Simulation summary

With r2SCAN-D4//ωB97X-D3(BJ), we obtain for the gas-phase dissociative electron attachment e⁻ + Mo(NtBu)(OH) → Mo(OH)⁻ + NtBu (remark: not checked against measurements) a 0 K thermochemical threshold energy of 4.24 eV.